Task: estimate the PBEsol result for H2CdGeO4 [Pm] (remark: doubtful).
Answer: d_min(Cd–first shell) 2.212 Å

Task: estimate the PBE result for ordered Cd₀.₅Zn₀.₅O [No. 8].
Answer: d_min(Cd–first shell) 2.173 Å and maximum distance from Cd to its first-shell neighbors 2.261 Å